First-principles data

C₁₆H₁₂Se₂ (P2₁) by r2SCAN+D3(BJ) -> energy of formation 0.0 eV per atom
TaRb₃Te₄ (I4̄3m) by MACE-MPA-0 (machine-learned potential) -> energy of formation -0.8 eV per atom
MoPtSe3Te (Cm) by SCAN+rVV10 -> energy of formation -0.3 eV per atom
Ba8Cu3Au3Zn2 (Fmm2), Fmm2 order with 100% unlike pairs by SG4 (remark: doubtful: it includes the strain energy of another functional's geometry) -> energy of formation -0.2 eV per atom
Cr₃Ti₅ (P4/mmm) by RPA@r2SCAN -> energy of formation 0.1 eV per atom
Mg4GaPb5 (P4/mmm) by SevenNet-0 (machine-learned potential) -> energy of formation 0.0 eV per atom
Fe₃RuTa₄ (P4/mmm) by r2SCAN+rVV10 -> energy of formation -0.1 eV per atom
ZnBeSeTe (Ima2) by PET-OMAD-S (machine-learned potential) -> energy of formation -0.5 eV per atom